Simulation summary

GeCl2 in P-3m1 / rVV10 / volume 25.9 Å^3/atom
Cd2HgF6 in P-3m1, +3% biaxial strain in the (0001) plane / MACE-MPA-0 (machine-learned potential) / volume 14.6 Å^3/atom